Calculated properties

According to vdW-DF-cx, hexagonal Cu₅Ag (space group No. 187) (remark: doubtful) has a D(E) averaged from about 0.2 eV below to about 0.2 eV above EF of 0.316 states/eV per atom. At the r2SCAN+SOC level, Sr2PtPd3 (space group R-3m) (+1.6% biaxial strain in the (10-10) plane) shows a D(E) averaged from about 0.2 eV below to about 0.2 eV above EF of 0.469 states/eV per atom, a strain energy of 5.056 meV per atom and a direction-averaged in-plane stress σip (positive for tension) of 2.422 GPa.